{"formula": "hexagonal cadmium selenide", "sg": "P6_3mc", "case": "Na_Cd at the (0001) I2 stacking fault, charge q = -1, vs. the same site in the bulk on the polar fault's lower-energy side", "xc": "r2SCAN (VASP)", "remark": "not checked against measurements; uncertain by about 0.01 eV from the potential step across the fault", "segregation energy in a cubic-stacked layer 0.4 Å from the fault centre towards the cation face [eV]": 0.034, "E_site (cubic stacking, 3.1 Å from the fault midplane toward the anion face) [eV]": 0.054, "relative energy of the site with local hexagonal stacking 4.0 Å from the fault midplane on the cation-face side [eV]": 0.006, "relative energy of the site with local hexagonal stacking 11.1 Å from the fault midplane on the cation-face side [eV]": 0.001}
{"formula": "fluorinated monoclinic HfO2(-111), with 18.3 F per nm²", "case": "reaction Hf* + 4 F* + CF3COOH(g) → Hf vacancy + HfF3(CF3COO)(g) + HF(g) at a top Hf atom (originally bonded to 6 F; already out on the surface, 6.3 Å from its lattice site), in a rebuilt form of the surface, 1.31 nm² cell", "xc": "HSE06-D3(BJ)//r2SCAN+rVV10", "remark": "r2SCAN+rVV10 missed its lab check on which materials etch; the surface has many rebuilt forms, and lower ones may exist; the surface is metastable, as it has a lower form", "overall energy of reaction per atom etched [eV]": 2.72}
{"formula": "zinc telluride", "case": "N on the Te site, q = -1", "xc": "r2SCAN meta-GGA", "onsite force constant Φii of the nitrogen atom along any direction [eV/Å²]": 13.1}
{"formula": "bare Si(111)-(2×2) surface with adatoms", "case": "reaction AsCl3(g) → AsCl2* + Cl* (dissociative adsorption; AsCl2 goes to the Si rest atom and Cl to the Si adatom) at an adatom and the nearest rest atom (bare Si and bare Si), 1.54 nm² surface cell", "xc": "HSE06-D3(BJ)//r2SCAN+rVV10", "remark": "not checked against measurements", "E_ads of the unreacted molecule (negative = bound) [eV]": -0.81, "reaction energy relative to the separated reactants [eV]": -3.26}